First-principles data

At the PBEsol level, Va_Ta-mediated W_Ta diffusion in WC-type TaN (path: the lowest for long-range travel along one line) (remark: not checked against measurements) shows an Em of 3.85 eV.
According to RPBE, diffusion of the substitutional Co–V_Ni complex along the [1-10]-axis Σ3 (111) symmetric tilt grain boundary of NiAl (CsCl type) (remark: not checked against measurements; a lower path may exist) has a migration barrier Em, [1-10] direction of 2.53 eV, a migration barrier Em, [11-2] direction of 2.53 eV, a lowest-direction migration energy relative to bulk of -0.29 eV and a migration barrier in the easiest direction minus the bulk's, plus the segregation energy of -0.46 eV.
According to PBEsol on r2SCAN geometries, diffusion of interstitial Cr in Nb4N3 (I4/mmm, tetragonal) (remark: not checked against measurements) has a migration energy for three-dimensional diffusion of 2.69 eV and a solution energy at the highest saddle point, relative to bulk Cr of 7.58 eV.
At the PBEsol level, Va_N-mediated C_N diffusion in c-BN (path: the lowest for long-range travel, charge 0) (remark: not checked against measurements) shows an Em of 7.07 eV, a migration volume (positive if pressure raises the barrier) of 3.8 Å^3, a minimum ∂Em/∂ε_biax over orientations, (001) plane, tensile strain positive of -318 meV/%, a highest slope of migration energy vs. tensile biaxial strain in the (001) plane among hop orientations of 185 meV/%, a min. dE_m/dε over orientations (uniaxial stress ∥ [110], tensile ε > 0) of -212 meV/% and a (∂Em/∂ε)_max over orientations, uniaxial stress along [110], tension positive of 165 meV/%.
According to PBEsol, diffusion of the interstitial N along the Σ5 (310)[001] symmetric tilt grain boundary in θ-CuAl2 (remark: not checked against measurements) has a migration barrier Em, [001] direction of 1.14 eV, a migration barrier Em, [1-30] direction of 2.32 eV, a lowest-direction migration energy relative to bulk of -0.41 eV and a migration barrier in the easiest direction minus the bulk's, plus the segregation energy of -0.56 eV.
According to r2SCAN, diffusion of the Ni self-interstitial in bulk Pnma NiSi (remark: this method missed its lab check; a path might leave an antisite behind) has a migration energy barrier of 2.06 eV.
According to PBEsol, diffusion of the pair of substitutional W and a vacancy on Al sites along the coincidence interface of Al3Sc(111) with O-terminated α-quartz SiO2(0001) (3:4 surface unit cells, twist angle 30°, in-plane strain in SiO2 of 1.7% and 1.7%) (remark: the same calculation in r2SCAN missed its lab check; an idealized interface; the defect's lowest form includes an antisite, and might come apart; a lower structure may exist) has a migration barrier Em, [10-1] direction of 3.59 eV, a migration barrier Em, [-12-1] direction of 3.59 eV, a lowest-direction migration energy relative to bulk of 1.37 eV and a migration barrier in the easiest direction minus the bulk's, plus the segregation energy of -0.98 eV.
At the RPBE on r2SCAN geometries level, vacancy-assisted Ti migration in RuSi (Pm-3m, cubic) (substitutional on the Ru site, paired with V_Ru) (remark: not checked against measurements; an upper bound; sensitive to the numerical settings; activation energies built on it missed their lab check) shows a migration energy for three-dimensional diffusion of 3.34 eV and a peak energy of the highest impurity–vacancy exchange step, measured from the most strongly bound impurity–vacancy pair of 1.65 eV.
At the PBEsol on r2SCAN geometries level, vacancy-assisted K migration in Ti2AlN (P6_3/mmc, hexagonal) (substitutional on the Al site, paired with V_Al) (remark: not checked against measurements; activation energies built on it missed their lab check) shows a migration barrier within the (001) plane of 1.09 eV and a peak energy of the highest impurity–vacancy exchange step, measured from the most strongly bound impurity–vacancy pair of 1.09 eV.
According to optB86b-vdW on r2SCAN geometries, diffusion of interstitial Li in HfC (Fm-3m, cubic) (remark: not checked against measurements) has a migration energy for three-dimensional diffusion of 1.58 eV and a solution energy at the highest saddle point, relative to bulk Li of 5.18 eV.
At the r2SCAN level, diffusion of interstitial Cl in ZB InP (path: the lowest for long-range travel, charge -1) shows an Em of 0.89 eV.
According to RPBE on r2SCAN geometries, vacancy-assisted Rh migration in WSi2 (I4/mmm, tetragonal) (substitutional on the Si site, paired with V_Si) (remark: not checked against measurements; an upper bound; activation energies built on it missed their lab check) has a migration barrier within the (001) plane of 0.75 eV, an upper-bound activation energy for migration in three dimensions of 2.71 eV and a peak energy of the highest impurity–vacancy exchange step, measured from the most strongly bound impurity–vacancy pair of 0.25 eV.
At the r2SCAN level, Ta migration by the interstitial mechanism in HfSiO4 (I41/amd) (path: the lowest for long-range travel along one line, charge +2) (remark: not checked against measurements) shows an Em of 0.25 eV.
At the PBEsol level, diffusion of the pair of substitutional Al and a vacancy on Ti sites along the (011) twin boundary in C54 TiSi2 (with a the shortest axis and c the longest) (remark: not checked against measurements; a path might leave an antisite behind) shows a migration barrier Em, [100] direction of 4.01 eV, a lowest-direction migration energy relative to bulk of -1.27 eV and a migration barrier in the easiest direction minus the bulk's, plus the segregation energy of -2.19 eV.
At the rev-vdW-DF2 level, diffusion of the interstitial O along the coincidence interface of NiAl(110) with two sheets of graphene (9:20 coincidence cell, 30° rotation, graphene strained 0.8% and -1.2%) (remark: the same calculation in r2SCAN missed its lab check; an idealized interface) shows a migration barrier Em, [001] direction of 0.90 eV, a migration barrier Em, [1-10] direction of 0.90 eV, a lowest-direction migration energy relative to bulk of 0.78 eV and a migration barrier in the easiest direction minus the bulk's, plus the segregation energy of -1.51 eV.
At the HSE06 on r2SCAN geometries level, Mo migration by the interstitial mechanism in V2AlC (P63/mmc) (remark: not checked against measurements; a hybrid on so coarse a k-mesh is unreliable in a metal) shows a migration barrier within the (001) plane of 1.03 eV.